## Pd2Dy5Sb (space group #140)
r2SCAN results
calculated density: 9.43 g/cc
energy relative to competing phases: 4 meV per atom
density of states at the Fermi level: 0.64 per eV per atom

## GaInO3 II
HSE06 results
calculated Eg: 3.3 eV
measured: GaInO3 (β-Ga2O3 type, C2/m): band gap = 3.3 eV (approximate)